DFT results

We ran r2SCAN+rVV10 on LuLaTe$_3$ in Cmcm, #63 and found that its magnetic moment is 0.00 μB/atom.

We ran r²SCAN on MnNiO$_3$ in P$\bar{1}$, #2 and found that its magnetic moment is 0.20 μB/atom. In experiments on MnNiO3 (R-3), the saturation moment per atom is 0.088 μB (298 K, room temperature, not ground state).

When MnTa$_4$C$_3$ in P6$_3$/mmc, #194 is calculated with r²SCAN, the magnetic moment is 0.00 μB/atom.

When CoY$_4$Si$_2$ in P$\bar{6}$, #174 is calculated with r²SCAN, the magnetic moment is 0.16 μB/atom.

We ran r²SCAN on Co$_2$Mn$_3$Ge$_5$ in P2$_1$/m, #11 and found that its magnetic moment is 1.18 μB/atom.

When SrRbBr$_3$ in Cmcm, #63 is calculated with r²SCAN, the magnetic moment is 0.00 μB/atom.

We ran r2SCAN+U on NbNiYO$_5$ in P$\bar{1}$, #2 and found that its magnetic moment is 0.00 μB/atom.

We ran HSE on HfNpPa$_2$Bi$_2$O$_{12}$ in Pm, #6 (remark: the magnetic order is undecided) and found that its magnetic moment is 0.17 μB/atom.

We ran r2SCAN+rVV10 on SnTe$_2$ in P$\bar{3}$m1, #164 and found that its magnetic moment is 0.00 μB/atom.

When ZrLaO$_2$ in P2/c, #13 is calculated with r²SCAN, the magnetic moment is 0.01 μB/atom.

We ran r²SCAN on IrFeV$_2$ in P4$_2$/mmc, #131 (remark: the magnetic order is undecided) and found that its magnetic moment is 0.72 μB/atom.

When Ta$_2$Os$_2$Ir$_4$GaCu$_3$S$_{16}$ in I$\bar{4}$2m, #121 is calculated with HSE, the magnetic moment is 0.00 μB/atom.

When Cr$_3$Tb$_3$Ge$_2$Te$_2$ in P4mm, #99 is calculated with r²SCAN (remark: 4f moments left out; the magnetic order is undecided), the magnetic moment is 0.41 μB/atom.

When Mo$_2$NF$_3$ in Amm2, #38 is calculated with r2SCAN+U, the magnetic moment is 0.00 μB/atom.

We ran r²SCAN on NbHfSc$_2$Si$_2$ in P$\bar{4}$m2, #115 (remark: the magnetic order is undecided) and found that its magnetic moment is 0.06 μB/atom.

When AuSe$_3$ in P$\bar{1}$, #2 is calculated with optB86b-vdW, the magnetic moment is 0.00 μB/atom.